Compound; Space group; Theory; Average bond length from Pt to its 6 closest atoms [Å]
TiPtGeSi; Pm; GGA-PBEsol; 2.562